r²SCAN gives triclinic Li2CuPdF6 [P1] a volume per atom of 11.1 Å3/atom.